Relaxed structures from a DFT study of these cases:
- tricarbonyl(trimethylenemethane)ruthenium adsorbed on a full inhibitor layer of (dimethylamino)trimethylsilane (bound by SiMe3(NMe2) → SiC5H14N* + ½ H2; 1.9 per nm²) on bare Cu(110)
- the reaction Ru(tmm)(CO)3 → Ru(tmm)(CO)2* + CO* (Ru(tmm)(CO)3 = tricarbonyl(trimethylenemethane)ruthenium) at a full inhibitor layer of (dimethylamino)trimethylsilane (bound by SiMe3(NMe2) → SiC5H14N* + ½ H2; 1.9 per nm²) on bare Cu(110)
- the reaction Ru(tmm)(CO)3 → Ru(CO)3* + tmm* (Ru(tmm)(CO)3 = tricarbonyl(trimethylenemethane)ruthenium) at a full inhibitor layer of (dimethylamino)trimethylsilane (bound by SiMe3(NMe2) → SiC5H14N* + ½ H2; 1.9 per nm²) on bare Cu(110)
- tricarbonyl(trimethylenemethane)ruthenium adsorbed on a full inhibitor layer of (dimethylamino)trimethylsilane (bound by SiMe3(NMe2) → SiC5H14N* + ½ H2; 1.9 per nm²), less one molecule per cell, on bare Cu(110)
- the reaction Ru(tmm)(CO)3 → Ru(CO)3* + tmm* (Ru(tmm)(CO)3 = tricarbonyl(trimethylenemethane)ruthenium) at a full inhibitor layer of (dimethylamino)trimethylsilane (bound by SiMe3(NMe2) → SiC5H14N* + ½ H2; 1.9 per nm²), less one molecule per cell, on bare Cu(110)

They can include metastable forms and reference structures, such as a clean host or a free molecule. Learned potentials proposed many of the starting structures, and made any amorphous part.

A slab (C17Cu72H34N2O3RuSi2), relaxed in r2SCAN+rVV10 with the first 24 atoms held:
131
Lattice="10.07 0 0 0 10.6809 0 0 0 27.5" pbc="T T F"
Cu 1.259 1.78 6
Cu 3.776 1.78 6
Cu 6.294 1.78 6
Cu 8.811 1.78 6
Cu 1.259 5.34 6
Cu 3.776 5.34 6
Cu 6.294 5.34 6
Cu 8.811 5.34 6
Cu 1.259 8.901 6
Cu 3.776 8.901 6
Cu 6.294 8.901 6
Cu 8.811 8.901 6
Cu 0 0 7.259
Cu 2.518 0 7.259
Cu 5.035 0 7.259
Cu 7.552 0 7.259
Cu 0 3.56 7.259
Cu 2.518 3.56 7.259
Cu 5.035 3.56 7.259
Cu 7.552 3.56 7.259
Cu 0 7.121 7.259
Cu 2.518 7.121 7.259
Cu 5.035 7.121 7.259
Cu 7.552 7.121 7.259
Cu 1.258 1.796 8.5
Cu 3.775 1.79 8.498
Cu 6.295 1.786 8.493
Cu 8.815 1.785 8.496
Cu 1.26 5.32 8.497
Cu 3.771 5.326 8.499
Cu 6.299 5.339 8.503
Cu 8.81 5.335 8.496
Cu 1.26 8.904 8.487
Cu 3.777 8.901 8.499
Cu 6.297 8.897 8.488
Cu 8.807 8.902 8.488
Cu 2.518 0.018 9.739
Cu 5.039 0.012 9.738
Cu 5.039 3.56 9.746
Cu 0.005 7.106 9.726
Cu 2.518 7.106 9.736
Cu 5.036 7.108 9.73
Cu 0.006 0.011 9.767
Cu 7.547 0.003 9.766
Cu 2.514 3.547 9.826
Cu 7.557 3.562 9.764
Cu 10.067 3.564 9.809
Cu 7.546 7.112 9.807
Cu 8.813 1.773 11.016
Cu 1.267 5.304 11.048
Cu 3.785 5.32 11.042
Cu 1.263 8.918 11.009
Cu 3.776 8.911 11.018
Cu 6.285 8.91 11.006
Cu 8.811 8.881 10.972
Cu 1.242 1.783 11.068
Cu 3.774 1.794 11.051
Cu 6.318 1.754 11.056
Cu 6.318 5.356 11.073
Cu 8.811 5.353 11.05
Cu 0.046 7.131 12.104
Cu 2.531 7.137 12.142
Cu 5.016 7.129 12.132
Cu 5.024 0.008 12.154
Cu 5.096 3.551 12.153
Cu 7.574 3.552 12.195
Cu 10.011 10.633 12.228
Cu 2.506 10.672 12.154
Cu 10.033 3.549 12.312
Cu 2.546 3.553 12.333
Cu 7.552 7.2 12.301
Cu 7.579 10.63 12.257
C 8.588 10.304 13.972
H 1.85 0.715 14.079
H 5.2 9.145 14.102
H 9.624 9.913 14.076
H 3.258 5.803 14.195
H 9.344 6.02 14.198
C 9.729 3.287 14.252
H 9.883 7.712 14.325
H 9.049 2.436 14.377
N 2.621 3.798 14.42
H 1.512 5.594 14.383
N 7.781 7.428 14.385
H 8.578 0.569 14.529
H 4.724 3.967 14.478
H 4.114 2.31 14.619
H 6.991 5.479 14.582
H 9.239 4.142 14.729
C 2.484 5.232 14.726
C 9.153 6.977 14.69
H 5.807 6.773 14.79
C 3.933 3.342 14.918
C 6.836 6.476 15.007
O 2.196 8.508 14.98
Si 7.555 9.131 14.96
C 5.724 9.496 14.999
C 1.688 1.081 15.106
Si 1.221 2.889 15.135
H 5.575 10.58 15.061
H 0.878 0.482 15.53
H 2.598 0.874 15.676
H 2.584 5.423 15.804
H 9.311 6.848 15.772
H 5.246 9.042 15.873
H 4.011 3.432 16.012
H 6.975 6.421 16.096
C 2.333 8.423 16.113
H 9.225 9.098 16.84
C 8.137 9.172 16.755
C 1.134 3.385 16.951
H 0.76 4.402 17.084
H 7.846 10.133 17.192
H 3.985 0.018 17.439
H 7.694 8.384 17.372
H 0.428 2.722 17.46
H 2.092 3.305 17.475
H 1.561 0.262 17.809
O 4.668 6.051 17.886
C 3.873 6.876 17.921
Ru 2.579 8.28 18.006
C 1.04 7.199 18.346
C 4.011 9.989 18.257
O 0.096 6.595 18.579
H 4.997 9.691 18.596
C 1.638 10.226 18.616
C 2.923 9.962 19.184
H 0.758 10.106 19.236
C 2.961 8.892 20.131
H 3.921 8.566 20.512
H 2.113 8.745 20.787

A slab (C10Cu72H28N2Si2), relaxed in r2SCAN+rVV10 with the first 24 atoms held:
114
Lattice="10.07 0 0 0 10.6809 0 0 0 25" pbc="T T F"
Cu 1.259 1.78 6
Cu 3.776 1.78 6
Cu 6.294 1.78 6
Cu 8.811 1.78 6
Cu 1.259 5.34 6
Cu 3.776 5.34 6
Cu 6.294 5.34 6
Cu 8.811 5.34 6
Cu 1.259 8.901 6
Cu 3.776 8.901 6
Cu 6.294 8.901 6
Cu 8.811 8.901 6
Cu 0 0 7.259
Cu 2.518 0 7.259
Cu 5.035 0 7.259
Cu 7.552 0 7.259
Cu 0 3.56 7.259
Cu 2.518 3.56 7.259
Cu 5.035 3.56 7.259
Cu 7.552 3.56 7.259
Cu 0 7.121 7.259
Cu 2.518 7.121 7.259
Cu 5.035 7.121 7.259
Cu 7.552 7.121 7.259
Cu 1.256 1.786 8.512
Cu 3.775 1.785 8.497
Cu 6.292 1.783 8.496
Cu 8.817 1.786 8.492
Cu 1.255 5.327 8.502
Cu 3.776 5.332 8.501
Cu 6.294 5.332 8.498
Cu 8.815 5.329 8.492
Cu 1.265 8.911 8.501
Cu 3.77 8.905 8.498
Cu 6.291 8.905 8.498
Cu 8.813 8.907 8.494
Cu 5.021 0.004 9.744
Cu 7.559 0.009 9.744
Cu 0.001 7.117 9.73
Cu 5.028 7.123 9.746
Cu 7.554 7.126 9.731
Cu 0.006 0.012 9.774
Cu 2.52 0.024 9.795
Cu 7.557 3.549 9.765
Cu 2.518 3.556 9.755
Cu 5.037 3.554 9.784
Cu 10.061 3.555 9.83
Cu 2.521 7.105 9.752
Cu 6.289 1.758 11.02
Cu 1.244 5.316 11.048
Cu 8.79 5.334 11.013
Cu 6.29 5.366 11.016
Cu 1.273 8.881 11.007
Cu 3.762 8.91 11.033
Cu 6.291 8.911 11.024
Cu 8.826 8.921 11.028
Cu 1.249 1.818 11.074
Cu 3.773 1.786 11.072
Cu 8.82 1.777 11.059
Cu 3.796 5.322 11.054
Cu 10.059 7.121 12.13
Cu 7.555 7.158 12.144
Cu 2.539 3.58 12.181
Cu 7.481 3.552 12.203
Cu 2.514 7.084 12.174
Cu 5.034 7.143 12.172
Cu 0.056 10.66 12.24
Cu 5.033 10.673 12.159
Cu 7.563 10.662 12.168
Cu 5.08 3.56 12.289
Cu 2.49 10.67 12.296
Cu 9.999 3.592 12.353
C 6.562 3.755 13.982
C 1.36 10.4 13.955
H 8.492 0.943 14.098
H 4.961 7.959 14.09
H 0.821 9.444 14.067
H 6.292 4.785 14.243
H 8.671 5.829 14.229
H 0.373 5.85 14.197
H 2.577 7.132 14.234
H 0.678 0.505 14.314
H 4.695 0.805 14.373
H 5.759 3.094 14.358
N 9.59 3.929 14.434
C 9.568 5.386 14.672
H 1.598 3.886 14.779
H 0.798 2.317 14.929
Si 8.011 3.213 15.009
C 8.178 1.358 15.065
H 3.532 1.92 15.062
C 0.695 3.38 15.138
C 4.813 8.455 15.085
H 5.421 9.36 15.067
C 3.999 0.941 15.211
H 7.198 0.931 15.298
C 2.612 7.564 15.274
N 3.429 8.74 15.329
Si 2.669 10.307 15.29
H 1.581 7.772 15.566
H 9.592 5.615 15.745
H 8.881 1.014 15.828
H 5.221 7.764 15.836
H 3.004 6.763 15.915
H 4.577 0.975 16.141
H 0.628 3.53 16.225
C 7.775 3.8 16.781
H 7.547 4.866 16.839
C 1.772 10.541 16.929
H 1.309 0.85 16.983
H 0.975 9.805 17.06
H 6.921 3.264 17.204
H 8.635 3.598 17.424
H 2.46 10.444 17.773

A slab (C17Cu72H34N2O3RuSi2), relaxed in r2SCAN+rVV10 with the first 24 atoms held:
131
Lattice="10.07 0 0 0 10.6809 0 0 0 27.5" pbc="T T F"
Cu 1.259 1.78 6
Cu 3.776 1.78 6
Cu 6.294 1.78 6
Cu 8.811 1.78 6
Cu 1.259 5.34 6
Cu 3.776 5.34 6
Cu 6.294 5.34 6
Cu 8.811 5.34 6
Cu 1.259 8.901 6
Cu 3.776 8.901 6
Cu 6.294 8.901 6
Cu 8.811 8.901 6
Cu 0 0 7.259
Cu 2.518 0 7.259
Cu 5.035 0 7.259
Cu 7.552 0 7.259
Cu 0 3.56 7.259
Cu 2.518 3.56 7.259
Cu 5.035 3.56 7.259
Cu 7.552 3.56 7.259
Cu 0 7.121 7.259
Cu 2.518 7.121 7.259
Cu 5.035 7.121 7.259
Cu 7.552 7.121 7.259
Cu 1.258 1.786 8.498
Cu 3.773 1.781 8.472
Cu 6.29 1.783 8.488
Cu 8.815 1.784 8.489
Cu 1.252 5.345 8.509
Cu 8.827 5.345 8.501
Cu 3.771 5.357 8.495
Cu 6.294 5.359 8.497
Cu 1.261 8.891 8.514
Cu 3.76 8.893 8.514
Cu 6.298 8.88 8.483
Cu 8.817 8.876 8.499
Cu 2.513 3.585 9.735
Cu 5.039 3.584 9.739
Cu 7.566 3.582 9.75
Cu 5.027 10.649 9.72
Cu 7.564 10.655 9.732
Cu 2.517 0.013 9.821
Cu 10.061 3.576 9.83
Cu 0.016 7.105 9.814
Cu 2.504 7.098 9.799
Cu 5.009 7.131 9.78
Cu 7.57 7.105 9.778
Cu 0.003 10.654 9.753
Cu 6.318 1.728 10.947
Cu 3.831 1.792 10.924
Cu 1.218 1.783 10.985
Cu 8.809 1.77 10.987
Cu 3.765 5.296 11.046
Cu 6.278 5.357 11
Cu 6.289 8.892 10.988
Cu 8.826 8.87 11.036
Cu 1.236 5.294 11.113
Cu 8.795 5.354 11.076
Cu 1.309 8.905 11.051
Cu 3.734 8.927 11.062
Cu 5.105 10.636 12.146
Cu 7.604 10.647 12.139
Cu 0.065 0.016 12.193
Cu 2.498 3.433 12.162
Cu 5.086 3.509 12.195
Cu 7.462 3.506 12.175
Cu 2.571 7.079 12.301
Cu 0.008 7.155 12.277
Cu 5.01 7.152 12.273
Cu 7.428 7.161 12.265
Cu 9.967 3.47 12.389
Ru 2.647 0.438 12.867
Cu 1.231 8.888 13.53
C 2.86 2.185 13.684
H 8.38 5.409 13.817
C 4.266 0.186 13.914
H 8.741 0.68 13.857
C 6.355 3.273 13.868
H 3.983 5.397 13.918
C 3.791 6.471 13.926
C 6.267 6.944 14.041
H 5.685 2.426 14.077
H 6.499 5.894 14.204
N 9.324 3.621 14.415
H 5.926 4.141 14.385
H 10.06 5.579 14.363
H 2.827 6.656 14.418
H 9.246 7.439 14.416
C 1.624 10.674 14.409
C 9.112 5.069 14.549
C 4.894 7.262 14.524
H 7.007 7.587 14.528
O 3.161 2.773 14.658
H 9.315 9.127 14.735
H 7.242 0.338 14.783
C 8.173 0.914 14.779
C 9.929 8.213 14.795
O 4.832 0.352 14.924
Si 7.812 2.739 14.893
H 1.217 3.891 15.124
H 0.608 2.232 15.277
C 0.347 3.28 15.354
C 4.67 8.25 15.416
O 1.296 0.218 15.511
H 8.791 0.567 15.612
H 8.793 5.345 15.56
H 3.667 8.521 15.726
H 5.488 8.819 15.833
H 0.052 3.504 16.384
H 2.48 6.816 16.358
C 7.406 3.129 16.678
Si 9.997 7.888 16.659
H 7.161 4.183 16.832
H 7.59 7.13 16.791
H 6.512 2.552 16.934
H 2.331 5.159 16.948
H 7.758 8.876 16.927
C 2.022 6.197 17.128
N 0.576 6.323 17.097
C 8.204 7.923 17.226
H 8.192 2.849 17.382
H 1.876 9.288 17.431
C 0.829 9.154 17.704
H 0.361 10.138 17.686
H 8.966 5.563 18.121
H 2.452 6.508 18.094
H 0.354 4.573 18.233
C 10.052 5.604 18.21
H 8.124 7.854 18.314
H 0.797 8.784 18.735
H 0.227 6.049 19.19

A slab (C17Cu72H34N2O3RuSi2), relaxed in r2SCAN+rVV10 with the first 24 atoms held:
131
Lattice="10.07 0 0 0 10.6809 0 0 0 27.5" pbc="T T F"
Cu 1.259 1.78 6
Cu 3.776 1.78 6
Cu 6.294 1.78 6
Cu 8.811 1.78 6
Cu 1.259 5.34 6
Cu 3.776 5.34 6
Cu 6.294 5.34 6
Cu 8.811 5.34 6
Cu 1.259 8.901 6
Cu 3.776 8.901 6
Cu 6.294 8.901 6
Cu 8.811 8.901 6
Cu 0 0 7.259
Cu 2.518 0 7.259
Cu 5.035 0 7.259
Cu 7.552 0 7.259
Cu 0 3.56 7.259
Cu 2.518 3.56 7.259
Cu 5.035 3.56 7.259
Cu 7.552 3.56 7.259
Cu 0 7.121 7.259
Cu 2.518 7.121 7.259
Cu 5.035 7.121 7.259
Cu 7.552 7.121 7.259
Cu 1.252 1.796 8.508
Cu 3.773 1.788 8.492
Cu 6.297 1.784 8.481
Cu 8.815 1.787 8.497
Cu 1.254 5.318 8.501
Cu 3.771 5.327 8.489
Cu 6.303 5.337 8.488
Cu 8.811 5.329 8.498
Cu 1.256 8.906 8.496
Cu 3.772 8.903 8.49
Cu 6.299 8.899 8.479
Cu 8.812 8.905 8.487
Cu 2.513 0.017 9.747
Cu 5.031 0.003 9.732
Cu 5.044 3.557 9.739
Cu 0 7.104 9.732
Cu 2.511 7.112 9.731
Cu 5.036 7.121 9.714
Cu 0.006 0.015 9.78
Cu 7.553 0.003 9.761
Cu 2.511 3.546 9.822
Cu 7.554 3.557 9.788
Cu 10.065 3.56 9.832
Cu 7.556 7.113 9.795
Cu 6.304 1.731 11.019
Cu 3.765 1.78 11.043
Cu 8.82 1.782 11.023
Cu 1.258 5.311 11.045
Cu 3.779 5.339 11.005
Cu 6.311 5.367 11.036
Cu 1.254 8.922 11.028
Cu 3.765 8.914 11.01
Cu 6.29 8.917 10.989
Cu 8.815 8.889 10.972
Cu 1.252 1.779 11.083
Cu 8.812 5.325 11.074
Cu 5.058 3.551 12.116
Cu 0.034 7.131 12.113
Cu 2.52 7.145 12.143
Cu 5.011 7.136 12.103
Cu 5.027 10.679 12.148
Cu 7.531 3.539 12.226
Cu 2.496 10.661 12.176
Cu 2.558 3.59 12.318
Cu 7.545 7.198 12.266
Cu 7.593 10.64 12.251
Cu 10.011 10.638 12.265
Cu 0.028 3.524 12.381
C 7.236 3.186 13.961
H 3.209 6.041 14.028
H 5.164 9.231 13.963
C 8.571 10.337 14.001
H 2.793 0.952 14.084
H 4.93 4.383 14.194
H 9.606 9.961 14.157
C 0.088 3.173 14.349
H 9.128 5.938 14.298
N 7.667 7.468 14.322
H 9.786 7.595 14.328
N 2.879 3.978 14.354
H 1.539 5.604 14.44
H 8.523 0.609 14.547
H 9.565 2.262 14.47
H 4.519 2.665 14.473
H 6.791 5.571 14.574
H 5.638 6.913 14.575
C 4.262 3.694 14.732
C 2.586 5.385 14.659
C 8.992 6.94 14.716
H 5.571 0.037 14.838
H 9.604 3.978 14.847
C 6.631 6.596 14.909
Si 7.476 9.172 14.934
C 5.662 9.625 14.86
C 2.349 1.155 15.073
O 7.063 2.949 15.083
H 1.535 0.442 15.229
Si 1.69 2.901 15.185
H 2.799 5.623 15.71
H 5.107 9.273 15.734
H 3.117 0.953 15.824
H 4.448 3.835 15.806
H 9.107 6.888 15.807
H 6.657 6.619 16.006
C 7.925 9.048 16.756
H 9.002 9.04 16.932
C 1.762 3.426 16.991
H 8.219 5.294 17.047
H 1.305 4.405 17.152
H 7.495 8.158 17.223
C 8.701 1.552 17.261
Ru 7.179 2.663 17.326
H 2.796 3.474 17.347
H 5.729 5.143 17.26
H 7.518 9.905 17.294
O 9.659 0.923 17.365
C 5.849 1.336 17.487
H 1.24 2.705 17.619
O 5.026 0.573 17.748
C 8.298 4.546 17.826
C 5.88 4.377 18.012
H 9.285 4.384 18.239
H 5.001 4.08 18.572
C 7.158 4.261 18.631
C 7.305 3.063 19.425
H 8.275 2.85 19.861
H 6.454 2.716 19.999

A slab (C17Cu72H34N2O3RuSi2), relaxed in r2SCAN+rVV10 with the first 24 atoms held:
131
Lattice="10.07 0 0 0 10.6809 0 0 0 27.5" pbc="T T F"
Cu 1.259 1.78 6
Cu 3.776 1.78 6
Cu 6.294 1.78 6
Cu 8.811 1.78 6
Cu 1.259 5.34 6
Cu 3.776 5.34 6
Cu 6.294 5.34 6
Cu 8.811 5.34 6
Cu 1.259 8.901 6
Cu 3.776 8.901 6
Cu 6.294 8.901 6
Cu 8.811 8.901 6
Cu 0 0 7.259
Cu 2.518 0 7.259
Cu 5.035 0 7.259
Cu 7.552 0 7.259
Cu 0 3.56 7.259
Cu 2.518 3.56 7.259
Cu 5.035 3.56 7.259
Cu 7.552 3.56 7.259
Cu 0 7.121 7.259
Cu 2.518 7.121 7.259
Cu 5.035 7.121 7.259
Cu 7.552 7.121 7.259
Cu 1.252 1.796 8.508
Cu 3.774 1.788 8.492
Cu 6.298 1.783 8.481
Cu 8.815 1.787 8.496
Cu 1.255 5.318 8.501
Cu 3.771 5.327 8.489
Cu 6.303 5.337 8.487
Cu 8.811 5.33 8.498
Cu 1.257 8.906 8.496
Cu 3.772 8.903 8.49
Cu 6.299 8.899 8.48
Cu 8.812 8.905 8.487
Cu 2.514 0.017 9.747
Cu 5.032 0.002 9.732
Cu 5.045 3.557 9.74
Cu 0.001 7.104 9.732
Cu 2.512 7.112 9.731
Cu 5.037 7.121 9.714
Cu 0.007 0.015 9.78
Cu 7.554 0.003 9.762
Cu 2.512 3.546 9.821
Cu 7.555 3.557 9.789
Cu 10.065 3.559 9.831
Cu 7.557 7.113 9.795
Cu 6.304 1.731 11.018
Cu 3.765 1.78 11.043
Cu 8.82 1.782 11.023
Cu 1.259 5.311 11.045
Cu 3.78 5.338 11.005
Cu 6.312 5.366 11.035
Cu 1.256 8.922 11.029
Cu 3.766 8.913 11.01
Cu 6.29 8.916 10.99
Cu 8.816 8.888 10.973
Cu 1.252 1.779 11.082
Cu 8.813 5.324 11.074
Cu 5.06 3.551 12.117
Cu 0.035 7.13 12.113
Cu 2.522 7.144 12.143
Cu 5.013 7.136 12.104
Cu 5.028 10.679 12.148
Cu 7.531 3.539 12.228
Cu 2.497 10.662 12.178
Cu 2.56 3.59 12.318
Cu 7.547 7.196 12.267
Cu 7.592 10.639 12.253
Cu 10.011 10.638 12.263
Cu 0.03 3.524 12.38
C 7.243 3.185 13.964
H 3.215 6.043 14.031
H 5.166 9.2 13.97
C 8.563 10.339 14.004
H 2.835 0.966 14.083
H 4.936 4.39 14.194
H 9.602 9.977 14.163
C 0.096 3.171 14.347
H 9.157 5.947 14.286
N 7.681 7.463 14.322
H 9.799 7.611 14.322
N 2.886 3.979 14.352
H 1.543 5.603 14.439
H 8.503 0.612 14.546
H 9.574 2.259 14.467
H 4.531 2.67 14.469
H 6.824 5.558 14.568
H 5.659 6.889 14.586
C 4.27 3.698 14.73
C 2.59 5.385 14.66
C 9.013 6.946 14.709
H 5.56 0.013 14.836
H 9.611 3.975 14.847
C 6.657 6.579 14.911
Si 7.477 9.165 14.937
C 5.661 9.602 14.864
C 2.36 1.153 15.061
O 7.075 2.947 15.087
H 1.542 0.438 15.18
Si 1.699 2.898 15.181
H 2.801 5.621 15.711
H 5.11 9.251 15.741
H 3.103 0.938 15.833
H 4.456 3.837 15.804
H 9.131 6.889 15.799
H 6.692 6.596 16.008
C 7.931 9.039 16.759
H 9.008 9.037 16.933
C 1.77 3.419 16.988
H 8.241 5.286 17.064
H 1.31 4.396 17.151
H 7.507 8.143 17.223
C 8.712 1.542 17.257
Ru 7.191 2.654 17.325
H 2.804 3.469 17.344
H 5.746 5.138 17.272
H 7.519 9.891 17.301
O 9.67 0.911 17.354
C 5.857 1.33 17.48
H 1.251 2.694 17.615
O 5.031 0.569 17.738
C 8.315 4.531 17.838
C 5.895 4.367 18.02
H 9.299 4.362 18.253
H 5.016 4.07 18.578
C 7.172 4.245 18.639
C 7.315 3.042 19.426
H 8.283 2.825 19.863
H 6.463 2.696 19.998

A slab (C12Cu72H20NO3RuSi), relaxed in r2SCAN+rVV10 with the first 24 atoms held:
110
Lattice="10.07 0 0 0 10.6809 0 0 0 25" pbc="T T F"
Cu 1.259 1.78 6
Cu 3.776 1.78 6
Cu 6.294 1.78 6
Cu 8.811 1.78 6
Cu 1.259 5.34 6
Cu 3.776 5.34 6
Cu 6.294 5.34 6
Cu 8.811 5.34 6
Cu 1.259 8.901 6
Cu 3.776 8.901 6
Cu 6.294 8.901 6
Cu 8.811 8.901 6
Cu 0 0 7.259
Cu 2.518 0 7.259
Cu 5.035 0 7.259
Cu 7.552 0 7.259
Cu 0 3.56 7.259
Cu 2.518 3.56 7.259
Cu 5.035 3.56 7.259
Cu 7.552 3.56 7.259
Cu 0 7.121 7.259
Cu 2.518 7.121 7.259
Cu 5.035 7.121 7.259
Cu 7.552 7.121 7.259
Cu 1.26 1.784 8.492
Cu 3.782 1.785 8.495
Cu 6.294 1.786 8.481
Cu 8.809 1.78 8.492
Cu 1.257 5.333 8.495
Cu 3.775 5.335 8.502
Cu 6.3 5.347 8.496
Cu 8.806 5.348 8.5
Cu 1.26 8.904 8.488
Cu 3.776 8.902 8.49
Cu 6.294 8.899 8.489
Cu 8.809 8.892 8.492
Cu 2.524 0.004 9.748
Cu 0.012 7.112 9.739
Cu 2.518 7.123 9.744
Cu 5.035 7.117 9.744
Cu 5.032 0.007 9.766
Cu 2.511 3.56 9.779
Cu 5.048 3.574 9.755
Cu 7.553 3.574 9.775
Cu 10.066 3.568 9.771
Cu 7.541 7.12 9.818
Cu 7.554 10.671 9.755
Cu 10.069 10.67 9.765
Cu 1.218 1.727 11.008
Cu 6.318 1.744 10.972
Cu 3.75 1.811 10.988
Cu 8.823 1.787 11.007
Cu 1.291 5.321 11.032
Cu 3.783 8.928 11.016
Cu 6.273 8.93 11.035
Cu 8.822 8.882 10.979
Cu 1.287 8.958 11.041
Cu 3.777 5.298 11.065
Cu 6.3 5.342 11.069
Cu 8.815 5.344 11.067
Cu 0.056 7.137 12.114
Cu 2.549 7.133 12.14
Cu 5.021 7.113 12.138
Cu 2.528 0.091 12.235
Cu 0.049 3.548 12.22
Cu 5.017 3.497 12.212
Cu 7.575 3.541 12.193
Cu 7.588 10.647 12.213
Cu 5.019 0.066 12.263
Cu 2.487 3.437 12.325
Cu 7.593 7.189 12.299
Cu 9.988 10.633 12.281
C 5.867 2.675 13.774
C 3.795 10.544 13.861
C 1.274 3.85 13.972
H 0.649 7.339 14.016
C 8.7 10.358 13.963
H 1.367 4.924 14.124
H 7.741 0.172 14.239
Ru 4.095 1.862 14.197
O 6.96 2.917 14.206
H 0.234 3.53 14.192
H 5.461 7.33 14.299
N 7.578 7.544 14.35
H 6.045 9.002 14.305
H 9.422 0.366 14.432
O 3.551 9.567 14.491
H 1.242 1.174 14.644
H 7.017 5.527 14.615
H 8.759 5.807 14.651
C 6.224 8.009 14.716
C 2.198 3.099 14.818
C 0.409 7.952 14.907
Si 8.799 8.77 14.915
H 3.706 4.646 14.957
C 7.795 6.212 14.96
H 1.199 8.707 14.955
C 2.036 1.721 15.142
C 3.426 3.66 15.319
C 4.885 1.271 15.774
H 0.516 7.29 15.772
H 6.081 8.032 15.803
H 2.264 1.387 16.147
H 7.753 6.26 16.057
H 3.678 3.476 16.358
O 5.414 0.92 16.732
C 8.418 9.128 16.718
H 7.509 9.72 16.844
H 9.243 9.715 17.132
H 8.328 8.225 17.327

A slab (C12Cu72H20NO3RuSi), relaxed in r2SCAN+rVV10 with the first 24 atoms held:
110
Lattice="10.07 0 0 0 10.6809 0 0 0 25" pbc="T T F"
Cu 1.259 1.78 6
Cu 3.776 1.78 6
Cu 6.294 1.78 6
Cu 8.811 1.78 6
Cu 1.259 5.34 6
Cu 3.776 5.34 6
Cu 6.294 5.34 6
Cu 8.811 5.34 6
Cu 1.259 8.901 6
Cu 3.776 8.901 6
Cu 6.294 8.901 6
Cu 8.811 8.901 6
Cu 0 0 7.259
Cu 2.518 0 7.259
Cu 5.035 0 7.259
Cu 7.552 0 7.259
Cu 0 3.56 7.259
Cu 2.518 3.56 7.259
Cu 5.035 3.56 7.259
Cu 7.552 3.56 7.259
Cu 0 7.121 7.259
Cu 2.518 7.121 7.259
Cu 5.035 7.121 7.259
Cu 7.552 7.121 7.259
Cu 1.26 1.784 8.493
Cu 3.782 1.785 8.495
Cu 6.294 1.786 8.481
Cu 8.809 1.781 8.492
Cu 1.257 5.334 8.495
Cu 3.775 5.335 8.502
Cu 6.3 5.347 8.496
Cu 8.806 5.348 8.5
Cu 1.26 8.904 8.488
Cu 3.777 8.902 8.489
Cu 6.294 8.899 8.488
Cu 8.809 8.892 8.492
Cu 2.524 0.004 9.747
Cu 0.011 7.111 9.739
Cu 2.518 7.123 9.744
Cu 5.035 7.116 9.743
Cu 5.032 0.007 9.765
Cu 2.511 3.56 9.779
Cu 5.048 3.574 9.754
Cu 7.552 3.573 9.775
Cu 10.066 3.568 9.771
Cu 7.541 7.119 9.817
Cu 7.554 10.67 9.755
Cu 10.068 10.671 9.764
Cu 1.219 1.727 11.009
Cu 6.317 1.743 10.973
Cu 3.75 1.811 10.989
Cu 8.823 1.787 11.007
Cu 1.291 5.321 11.032
Cu 3.783 8.928 11.014
Cu 6.273 8.929 11.035
Cu 8.821 8.881 10.978
Cu 1.286 8.958 11.04
Cu 3.776 5.299 11.063
Cu 6.3 5.342 11.068
Cu 8.815 5.343 11.066
Cu 0.054 7.137 12.113
Cu 2.548 7.135 12.14
Cu 5.02 7.113 12.137
Cu 2.527 0.088 12.234
Cu 0.049 3.549 12.22
Cu 5.016 3.5 12.21
Cu 7.577 3.541 12.195
Cu 7.587 10.645 12.214
Cu 5.017 0.063 12.261
Cu 2.487 3.436 12.323
Cu 7.592 7.187 12.298
Cu 9.988 10.633 12.279
C 5.869 2.683 13.774
C 3.799 10.549 13.864
C 1.277 3.854 13.97
H 0.644 7.338 14.017
C 8.695 10.357 13.963
H 1.37 4.928 14.12
H 7.746 0.182 14.25
Ru 4.099 1.867 14.195
O 6.963 2.929 14.202
H 0.236 3.535 14.191
H 5.457 7.327 14.296
N 7.574 7.543 14.349
H 6.041 9 14.302
H 9.431 0.358 14.424
O 3.554 9.572 14.492
H 1.245 1.178 14.639
H 7.015 5.525 14.609
H 8.756 5.806 14.652
C 6.22 8.007 14.713
C 2.201 3.102 14.815
C 0.405 7.954 14.906
H 1.194 8.71 14.95
Si 8.794 8.769 14.915
H 3.709 4.649 14.957
C 7.791 6.21 14.958
C 2.04 1.724 15.138
C 3.429 3.662 15.318
C 4.891 1.28 15.772
H 0.514 7.295 15.773
H 6.076 8.031 15.801
H 2.266 1.39 16.143
H 7.744 6.256 16.055
H 3.68 3.478 16.357
O 5.42 0.934 16.732
C 8.412 9.125 16.718
H 7.503 9.717 16.844
H 9.236 9.711 17.134
H 8.322 8.221 17.326
